Calculations on CaZrCl<sub>6</sub> in C2/m with r2SCAN+rVV10 shifted to the HSE06 gap yield a long-wavelength refractive index of 1.83, an electronic dielectric constant of 3.35, a n(589 nm) of 1.88, a long-wavelength Δn of 0.036, a refractive-index anisotropy at 589 nm of 0.041 and a V-number of 26.